Calculated properties

Ni5SnAs2 (001) surface [Immm], film 16.7 angstroms in thickness / DFT (PBEsol) / density of electronic states g(E) within roughly 0.2 eV on either side of the Fermi level 0.643 states/eV per atom
BaHfSe3 (001) surface [Cmcm], film 10.4 angstroms in thickness / r2SCAN meta-GGA / ionization potential 4.90 eV
Ga8TeSe5S2 [P3m1], neutral S vacancy (site 2 of 2), 48-atom cell, from the pure elements / HSE06+D3(BJ) (remark: doubtful: it includes the strain energy of another functional's geometry) / formation energy E_f 3.99 eV
VFe4AlSi2 (11-20) surface [R-3m], film 5.9 angstroms in thickness / r2SCAN meta-GGA / work function Φ 4.85 eV
MgLa2Pt2Al3 (010) surface [Cm], film 8.7 angstroms in thickness / DFT (PBEsol) / E_surf 1.31 J/m^2
Sr4As2ClBr [P2/m] / r2SCAN meta-GGA / elastic-constant Debye temperature TD 228.6 K
V3C2Si [P63/mmc], As substituting for Si, 1 in 8 / r2SCAN meta-GGA / lattice constant a 2.940 angstrom / c-axis length 16.84 angstrom / average of the 6 shortest interatomic distances from the doping site 2.562 angstrom / ΔV_atom/V_atom 0.557 %
Ca2GeS4 [Fddd] / MACE-MPA-0 (machine-learned potential) (remark: without LO-TO splitting) / maximum zone-center phonon frequency (no LO-TO splitting) 375 cm-1
InGaSe2 [Pmm2], Cd-for-Ga substitution (site 2 of 2), 1 in every 8 substituted / HSE06+D3(BJ) (remark: doubtful: it includes the strain energy of another functional's geometry) / substitutional energy 1.24 eV
Mg3Zn2Sn (110) surface [P4/mmm], film 4.7 angstroms in thickness / r2SCAN meta-GGA / work function Φ 3.79 eV
EuCuGa3 (100) surface [I4mm], film 4.2 angstroms in thickness / DFT (PBEsol) (remark: not the ground state; doubtful) / density of electronic states g(E) within roughly 0.2 eV on either side of the Fermi level 1.315 states/eV per atom
SnGe14Si [P3m1] / HSE06 hybrid DFT / E_f 0.04 eV/atom